First-principles data

With PBE+D3(BJ), we obtain for ordered Cd0.5Hg0.5Se (space group P4/mmm, no. 123) (initial symmetry P4/mmm) a calculated bandgap of 0.00 eV.